Calculated properties

triclinic SnC$_2$NH$_8$I$_2$Br [P1, No. 1] by optB86b-vdW → ρ$_{calc}$ 3.37 g/cm^3, decomposition energy ΔE$_d$ (compound minus competing phases) 42 meV per atom
rhombohedral TaTiCaLiO$_6$ [R3, No. 146] by DFT (r2SCAN) → ρ$_{calc}$ 5.49 g/cm^3, decomposition energy ΔE$_d$ (compound minus competing phases) 47 meV per atom, cohesive energy E$_c$ 6.49 eV per atom
tetragonal zirconium silicon telluride [P4/nmm, No. 129] by r2SCAN+rVV10 → ρ$_{calc}$ 6.12 g/cm^3, decomposition energy ΔE$_d$ (compound minus competing phases) -46 meV per atom, cohesive energy E$_c$ 5.35 eV per atom, DOS at the Fermi level 0.21 per eV per atom; vs experimental value: density = 6.309 g/cm³ (tetragonal, X-ray density from lattice parameters)
orthorhombic PaLiO$_3$ [Cmcm, No. 63] by DFT (r2SCAN) → ρ$_{calc}$ 8.25 g/cm^3, decomposition energy ΔE$_d$ (compound minus competing phases) -35 meV per atom, cohesive energy E$_c$ 6.68 eV per atom
rhombohedral GaBeBO$_4$ [R3, No. 146] by DFT (r2SCAN) → ρ$_{calc}$ 4.09 g/cm^3, cohesive energy E$_c$ 5.96 eV per atom
trigonal Cd$_2$YKTe$_4$ [P-3m1, No. 164] by r2SCAN+rVV10 → ρ$_{calc}$ 5.12 g/cm^3, decomposition energy ΔE$_d$ (compound minus competing phases) 35 meV per atom, cohesive energy E$_c$ 3.30 eV per atom
Cu4Mg2HfTiO8 [C2/c] by DFT (r2SCAN) → ρ$_{calc}$ 5.72 g/cm^3, decomposition energy ΔE$_d$ (compound minus competing phases) 41 meV per atom, cohesive energy E$_c$ 5.55 eV per atom
RbTlSnTeS2 [Pnma] by optB86b-vdW → ρ$_{calc}$ 5.04 g/cm^3, decomposition energy ΔE$_d$ (compound minus competing phases) 62 meV per atom
orthorhombic bismuth arsenide [Pnma, No. 62] by DFT (r2SCAN) → ρ$_{calc}$ 7.95 g/cm^3, decomposition energy ΔE$_d$ (compound minus competing phases) 37 meV per atom, cohesive energy E$_c$ 2.57 eV per atom, DOS at the Fermi level 0.01 per eV per atom
trigonal Rb$_3$ScP$_2$O$_8$ [P-3m1, No. 164] by DFT (r2SCAN) → ρ$_{calc}$ 3.83 g/cm^3, decomposition energy ΔE$_d$ (compound minus competing phases) -49 meV per atom, cohesive energy E$_c$ 5.31 eV per atom
triclinic CuY$_3$O$_6$ [P-1, No. 2] by r2SCAN+U → ρ$_{calc}$ 5.50 g/cm^3, decomposition energy ΔE$_d$ (compound minus competing phases) 34 meV per atom
trigonal ZnGeTeO$_6$ [P321, No. 150] by DFT (r2SCAN) → ρ$_{calc}$ 6.34 g/cm^3, decomposition energy ΔE$_d$ (compound minus competing phases) -4 meV per atom, cohesive energy E$_c$ 4.17 eV per atom
monoclinic Ir$_8$V$_2$Nb$_3$Ta$_3$Ge$_8$ [Pm, No. 6] by DFT (r2SCAN) → ρ$_{calc}$ 13.67 g/cm^3, decomposition energy ΔE$_d$ (compound minus competing phases) 161 meV per atom, cohesive energy E$_c$ 6.37 eV per atom, DOS at the Fermi level 0.21 per eV per atom
trigonal Sn$_4$AsP$_3$ [P-3, No. 147] by r2SCAN+rVV10 → ρ$_{calc}$ 5.13 g/cm^3, decomposition energy ΔE$_d$ (compound minus competing phases) 17 meV per atom, cohesive energy E$_c$ 3.50 eV per atom, DOS at the Fermi level 0.07 per eV per atom
orthorhombic VHfP [Pnma, No. 62] by DFT (r2SCAN) → ρ$_{calc}$ 9.71 g/cm^3, decomposition energy ΔE$_d$ (compound minus competing phases) -146 meV per atom, cohesive energy E$_c$ 5.98 eV per atom, DOS at the Fermi level 0.42 per eV per atom
rhombohedral GeSiAs [R-3m, No. 166] by r2SCAN+D4 → ρ$_{calc}$ 4.25 g/cm^3
orthorhombic Ga$_2$Cd$_5$Sb$_2$S$_5$ [Imm2, No. 44] by r2SCAN+rVV10 → ρ$_{calc}$ 5.06 g/cm^3, decomposition energy ΔE$_d$ (compound minus competing phases) 39 meV per atom, cohesive energy E$_c$ 2.99 eV per atom
Cd4SeS3 [I-42m] by DFT (r2SCAN) → ρ$_{calc}$ 4.95 g/cm^3, decomposition energy ΔE$_d$ (compound minus competing phases) 5 meV per atom, cohesive energy E$_c$ 2.75 eV per atom
Cu2AuTaTe4 [P-42m] by DFT (r2SCAN) → ρ$_{calc}$ 7.56 g/cm^3, decomposition energy ΔE$_d$ (compound minus competing phases) -7 meV per atom, cohesive energy E$_c$ 3.84 eV per atom
SrHfO3 [R-3c] by DFT (r2SCAN) → ρ$_{calc}$ 7.61 g/cm^3, decomposition energy ΔE$_d$ (compound minus competing phases) -44 meV per atom, cohesive energy E$_c$ 6.98 eV per atom; vs experimental value: SrHfO3 (orthorhombic perovskite, Pnma): density = 7.6 g/cm³
γ-tungstic oxide by r2SCAN+U → ρ$_{calc}$ 7.21 g/cm^3, decomposition energy ΔE$_d$ (compound minus competing phases) -57 meV per atom; vs experimental value: density = 7.16 g/cm³
triclinic CuAgF$_4$ [P-1, No. 2] by r2SCAN+U → ρ$_{calc}$ 5.19 g/cm^3
cubic GaPtTa [F-43m, No. 216] by DFT (r2SCAN) → ρ$_{calc}$ 13.58 g/cm^3, decomposition energy ΔE$_d$ (compound minus competing phases) -90 meV per atom, cohesive energy E$_c$ 6.18 eV per atom
cubic Ga$_5$Nd$_3$O$_{12}$ [Ia-3d, No. 230] by DFT (r2SCAN) → ρ$_{calc}$ 6.56 g/cm^3, decomposition energy ΔE$_d$ (compound minus competing phases) -27 meV per atom; vs experimental value: density = 6.614 g/cm³ (garnet, cubic, 293 K, X-ray)
tetragonal Al$_5$Bi$_2$LaS$_{12}$ [I4$_1$/acd, No. 142] by DFT (r2SCAN) → ρ$_{calc}$ 4.16 g/cm^3, decomposition energy ΔE$_d$ (compound minus competing phases) 17 meV per atom, cohesive energy E$_c$ 4.29 eV per atom
orthorhombic Cs$_5$SiBiAs$_2$ [Pnma, No. 62] by DFT (r2SCAN) → ρ$_{calc}$ 4.65 g/cm^3, decomposition energy ΔE$_d$ (compound minus competing phases) 2 meV per atom, cohesive energy E$_c$ 2.34 eV per atom
hexagonal Co$_3$HfB$_2$ [P6/mmm, No. 191] by DFT (r2SCAN) → ρ$_{calc}$ 10.43 g/cm^3, decomposition energy ΔE$_d$ (compound minus competing phases) 51 meV per atom, cohesive energy E$_c$ 5.97 eV per atom, DOS at the Fermi level 0.32 per eV per atom
triclinic CoNiO$_3$ [P-1, No. 2] by r2SCAN+U → ρ$_{calc}$ 6.02 g/cm^3
Y3RuO6 [R-3] by DFT (r2SCAN) → ρ$_{calc}$ 5.92 g/cm^3, cohesive energy E$_c$ 6.71 eV per atom
monoclinic BFO [Cm, No. 8] by r2SCAN+U → ρ$_{calc}$ 7.64 g/cm^3, decomposition energy ΔE$_d$ (compound minus competing phases) 6 meV per atom; vs experimental value: BiFeO3 (R3c): density = 8.37 g/cm³
tetragonal PbNb$_6$TaZr$_2$ [P4/nmm, No. 129] by DFT (r2SCAN) → ρ$_{calc}$ 9.41 g/cm^3, decomposition energy ΔE$_d$ (compound minus competing phases) 72 meV per atom, cohesive energy E$_c$ 6.08 eV per atom, DOS at the Fermi level 1.12 per eV per atom
monoclinic In$_3$Y$_3$Sb$_2$O$_{14}$ [C2/m, No. 12] by DFT (r2SCAN) → ρ$_{calc}$ 6.39 g/cm^3, decomposition energy ΔE$_d$ (compound minus competing phases) 13 meV per atom, cohesive energy E$_c$ 5.44 eV per atom